Computed values

a-InGaZnO4, O atom (bonded to 1 In, 2 Ga and 1 Zn at 1.85 to 2.21 Å), quenched structure 6, no defects; HSE06 on r2SCAN geometries (remark: such values missed their lab check; a learned potential made the glass); ¹⁷O quadrupole coupling C_Q (eQV_zz/h) -2.07 MHz